Calculated properties

Compound, Space group, Theory, Crystal density [g/cc], Energy relative to the most stable decomposition products [meV/atom], Cohesive energy Ec [eV/atom], DOS(EF) [per eV per atom]
Mg₂RuZn, Fm3̄m, r2SCAN, 5.76, 167, 2.81, 0.40